chalcopyrite AgAlS₂ (I4̄2d, tetragonal) by r²SCAN (remark: signs depend on the cell's orientation) → electronic EO coefficient r41^el -0.52 pm/V, electronic EO coefficient r63^el -0.48 pm/V
cubic AgBC₄N₄ (P4̄3m, cubic) by r²SCAN (remark: signs depend on the cell's orientation) → electronic EO coefficient r41^el 3.71 pm/V